Computed values

HSE06 run on monoclinic AgFe₂Br₈ [C2/m] finished: calculated band gap = 0.8 eV
r²SCAN+rVV10 run on cubic Au₃VTe₄ [P-43m] finished: calculated band gap = 0.6 eV
r2SCAN run on monoclinic RbNa₂PtF₈ [P2/m] finished: calculated band gap = 0.5 eV
HSE06 run on monoclinic CoRhTe₄ [P2/m] finished: calculated band gap = 0.0 eV
HSE06 run on orthorhombic CoSc₂IO₈ [Cmmm] finished: calculated band gap = 3.2 eV
r2SCAN run on rhombohedral Ir₄ZnAl₃ [R-3m] finished: calculated band gap = 0.0 eV
HSE06 run on C12H21NO4 [P1] finished: calculated band gap = 6.4 eV
r2SCAN run on Y2ScIrGa3Ge2 [Amm2] finished: calculated band gap = 0.0 eV
r2SCAN run on hexagonal Ni₇P₄ [P-6m2] finished: calculated band gap = 0.0 eV
r²SCAN+U+rVV10 run on monoclinic CoSeO₃·H₂O [P2₁/c] finished: calculated band gap = 3.5 eV
HSE06 run on monoclinic SrCo(PO₄)₂ [C2/m] finished: calculated band gap = 2.0 eV
HSE06 run on orthorhombic ScCrCo₂Sb₂ [Pmn2₁] finished: calculated band gap = 0.0 eV